Simulation summary

compound; space group; theory; remark; B/G; longitudinal acoustic velocity [km s⁻¹]; speed of sound (transverse waves) [km s⁻¹]; Debye sound velocity vD [km s⁻¹]; TD [K]; κ_min [W/(m·K)]
Sr2Pd6As5; I4/mmm; r2SCAN; metallic, and in good metals electrons carry most of the heat; 2.85; 4.27; 2.09; 2.34; 261; 0.66